Simulation summary

* CdIn2Se2Te2 (space group C2, No. 5), +3% uniaxial strain along [100]: DFT (PBE) calculated Eg^dir 0.814 eV
* Ga3As2Sb (space group Imm2, No. 44): PBE0 calculated Eg^dir 1.688 eV